DFT results

GaN, F on the N site, q = +2, C3v; HSE06 at r²SCAN's lattice; mean distance from F to 4 Ga neighbours (for the defect's F, 72-site cell, one k-point) 2.216 Å